Within DFT (PBEsol), Pb2CdSnSe4 (space group P2/m) is found to have a formation enthalpy of -0.49 eV/atom.
Pb6Se5Te (space group C2/m) was studied in r²SCAN+SOC (remark: doubtful: it includes the strain energy of another functional's geometry), where its formation enthalpy equals -0.54 eV/atom.
Within HSE06+D3(BJ), TiPtSe4 (space group P-3m1, trigonal) is found to have a formation enthalpy of -0.85 eV/atom.
Within r²SCAN+SOC, CsYCdBr6 (space group P312, trigonal) is found to have a formation enthalpy of -1.91 eV/atom.
Ti4TaIr3 (space group I4/mmm, tetragonal) was studied in DFT (r2SCAN), where its formation enthalpy equals -0.78 eV/atom.
Fr2CsBiH2F4 (space group I4/mmm, tetragonal) was studied in hybrid DFT (HSE06), where its formation enthalpy equals -1.70 eV/atom.
InAlBSb3 (space group Cm, monoclinic) was studied in DFT (PBEsol), where its formation enthalpy equals 0.18 eV/atom.
In the lab, CoS (β, P63/mmc) shows a formation enthalpy of -0.429 eV/atom (298 K). Within hybrid DFT (HSE06), CoS (space group F-43m, cubic) is found to have a formation enthalpy of 0.10 eV/atom.
Within DFT-LDA, Cs2ScInI4Br2 (space group P-1, triclinic) is found to have a formation enthalpy of -1.71 eV/atom.
Within DFT (r2SCAN), YRu2P2 (space group I4/mmm) is found to have a formation enthalpy of -1.14 eV/atom.
Within LAK, kesterite-type Cu2ZnGeTe4 (remark: doubtful: it includes the strain energy of another functional's geometry) is found to have a formation enthalpy of -0.26 eV/atom.
BiGaS3 (space group P21/m, monoclinic) was studied in r²SCAN-L (remark: doubtful: it includes the strain energy of another functional's geometry), where its formation enthalpy equals -0.60 eV/atom.
CdGa2SiAs4 (space group I-42m, tetragonal) was studied in MACE-MPA-0 (machine-learned potential), where its formation enthalpy equals -0.24 eV/atom.
La2AgAuIn2Ga4 (space group C2, monoclinic) was studied in r²SCAN+SOC, where its formation enthalpy equals -0.61 eV/atom.
TiMoIr3Co3 (space group P-4m2) was studied in BLYP, where its formation enthalpy equals -0.34 eV/atom.
Be2AuGaSe4 (space group I-42m) was studied in DFT (r2SCAN), where its formation enthalpy equals -0.61 eV/atom.
Within DFT-LDA, ZrTiOSe (space group P-6m2, hexagonal) (remark: doubtful: it includes the strain energy of another functional's geometry) is found to have a formation enthalpy of -1.93 eV/atom.
Within WC, TiTaAlC (space group P-6m2) (remark: doubtful: it includes the strain energy of another functional's geometry) is found to have a formation enthalpy of -0.71 eV/atom.
Cs4AuI2Cl (space group P2/m, monoclinic) was studied in r²SCAN+D3(BJ)-ATM+SOC, where its formation enthalpy equals -1.59 eV/atom.
Within optB88-vdW, Pt8PdAu3 (space group C2/m) (remark: doubtful: it includes the strain energy of another functional's geometry) is found to have a formation enthalpy of 0.05 eV/atom.
CsLiCdSe2 (space group I-4m2, tetragonal) was studied in DFT (PBEsol), where its formation enthalpy equals -1.06 eV/atom.
Sc6BCSn2 (space group Fm-3m) was studied in DFT (PBEsol), where its formation enthalpy equals -0.76 eV/atom.
Within RPA@r²SCAN, ordered Mg0.5Hg0.5O (space group R-3m, rhombohedral) is found to have a formation enthalpy of -1.70 eV/atom.
AgCuIn2S2Te2 (space group C2, monoclinic) was studied in optPBE-vdW, where its formation enthalpy equals -0.37 eV/atom.
ScNbO4 (space group I41/a, tetragonal) was studied in DFT (PBEsol), where its formation enthalpy equals -3.17 eV/atom.
Within MS-PBEl, Cs2TeN2 (space group R-3m, rhombohedral) is found to have a formation enthalpy of -0.63 eV/atom.
CuAu-ordered Ga0.5Al0.5As (space group P-4m2, tetragonal) was studied in DFT (r2SCAN), where its formation enthalpy equals -0.54 eV/atom.
Within rVV10, Na2H6PtO6 (space group P-3, trigonal) is found to have a formation enthalpy of -1.20 eV/atom.
Within optB88-vdW, HfNbTa2C4 (space group P2/m) (remark: doubtful: it includes the strain energy of another functional's geometry) is found to have a formation enthalpy of -0.84 eV/atom.
B3P2Bi (space group P3m1, trigonal) was studied in DFT-LDA (remark: doubtful: it includes the strain energy of another functional's geometry), where its formation enthalpy equals 0.20 eV/atom.
BaSrZnCd3Al2Si2 (space group P1, triclinic) was studied in r²SCAN+D3(BJ), where its formation enthalpy equals -0.30 eV/atom.
CoIn2 (space group I4/mcm, tetragonal) was studied in PET-OMat-S (machine-learned potential), where its formation enthalpy equals 0.01 eV/atom.